* Au2InSn3 (#72), 197Au Mössbauer spectrum: r²SCAN quadrupolar splitting for Au -0.36 mm/s, principal EFG component V_zz at the Au site -3.35 ×10²¹ V/m², EFG asymmetry (Au) 0.06
* In4Sn3O12 (P1), Sb on Sn's site, site 1a at 0.4 0.69 0.86, in the growth that favours it most: r²SCAN with HSE06 band edges (remark: further charges may be stable; Its formation energy is below zero at every Fermi level, so either the crystal takes up this defect in bulk, or a competing phase that would limit it isn't listed) defect formation energy at the valence band maximum (q = 0) -0.56 eV
* Sc2GeBr2 (#166): r²SCAN+rVV10 shifted to the HSE06 gap 589 nm absorption coefficient due to k-conserving transitions 25 per μm
* SrIr3Cu2 (#191), 193Ir Mössbauer spectrum: r²SCAN quadrupolar splitting for Ir -3.26 mm/s, principal EFG component V_zz at the Ir site -21.0 ×10²¹ V/m², EFG asymmetry (Ir) 0.22
* Mg2ZnO3 (#36), vanadium on the Mg site: r²SCAN with HSE06 band edges (remark: further charges may be stable) triple donor level (2+/3+) above E_v 1.16 eV, triple donor level (2+/3+) below E_c 3.14 eV, double donor level (1+/2+) above E_v 2.11 eV, double donor level (1+/2+) below E_c 2.18 eV
* RhSbSe (#198): GW (G0W0 from r²SCAN) calculated VBM–CBM gap 1.09 eV
* Cu2HgO4 (#88), Cr on the Cu site, at the chemical potentials of the host's decomposition phases: r²SCAN with HSE06 band edges (remark: further charges may be stable) defect formation energy at the valence band maximum (q = +3) 0.17 eV, defect formation energy at the valence band maximum (q = +2) 0.34 eV, defect formation energy at the valence band maximum (q = +1) 0.99 eV
* ordered ZrBr0.5Cl2.5 (#38): r²SCAN+rVV10 shifted to the HSE06 gap refractive index n (λ = 589 nm) 1.67
* Sr4ZnAl (#123): r²SCAN electronic DOS at the Fermi energy 0.55 per eV per atom
* FeNiP (#129): r²SCAN + SOC magnetocrystalline anisotropy K 1.50 MJ/m³, anisotropy energy E_ani 0.32 meV per magnetic atom, anisotropy field B_a 9.2 T, hardness parameter κ 3.35, theoretical limit of the magnetic energy product (BH)_max 33 kJ/m³
* FrPoF6 (#166): r²SCAN m_e* (DOS) 4.7 m₀, effective density of states in the conduction band at 300 K 2.6e+20 cm⁻³, m_h 21 m₀, hole density-of-states effective mass 17 m₀, 300 K effective density of valence-band states N_V 1.7e+21 cm⁻³
* Na3AgO2 (#72), Ho on the Na site, 4a (0, 0, 0.25), allowed μ_i giving the lowest defect ΔH_f: r²SCAN with HSE06 band edges (remark: further charges may be stable) defect formation energy at the valence band maximum (q = +2) 1.19 eV
* Y3MgZn (#63): r²SCAN EFG asymmetry (Mg) 0.13, principal EFG component V_zz at the Zn site 0.15 ×10²¹ V/m², EFG asymmetry (Zn) 0.83
* SrYMnSe4 (P21/m): r²SCAN+rVV10 shifted to the HSE06 gap 589 nm absorption coefficient due to k-conserving transitions 18 per μm
* KNaOsO4 (#82), 189Os Mössbauer spectrum: r²SCAN signed quadrupole coupling constant (QCC) of Os 19.13 mm/s, principal EFG component V_zz at the Os site 26.9 ×10²¹ V/m², EFG asymmetry (Os) 0.00
* Rb2CuAuBr2Cl4 (#139): r²SCAN+rVV10 principal EFG component V_zz at the Au site -0.82 ×10²¹ V/m², EFG asymmetry (Au) 0.00, modulus of the gold nuclear quadrupole coupling e²Qq/h 10.8 MHz, highest nuclear quadrupole resonance frequency of gold 5.41 MHz